First-principles data

BaHgAsF in P4/nmm | PBEsol | volume 22.7 Å³ per atom
LaCsSeTe in R3m | PET-OMat-S (machine-learned potential) | shear modulus (Hill average) 14.84 GPa | Young's modulus (Hill average) 37.57 GPa | elastic constant C11 48.72 GPa | elastic constant C12 15.54 GPa | elastic constant C13 16.68 GPa | elastic constant C33 45.15 GPa
Co4PtFe in Pmm2, No. 25 | OFR2 (remark: doubtful: it includes the strain energy of another functional's geometry) | formation energy -0.03 eV per atom
TaMnRh2 in P4/mmm, No. 123 | LDA (remark: doubtful: it includes the strain energy of another functional's geometry) | formation energy -0.16 eV per atom